DFT results

| crystal | space group | case | method | HSE06 starting-point band gap for G0W0 [eV] |
|---|---|---|---|---|
| Ag2MnSiS4 | I-4 | start: HSE06 | DFT (HSE06) | 2.91 |
| wolframite-type MnMoO4 | P2/c | start: HSE06 | DFT (HSE06) | 2.52 |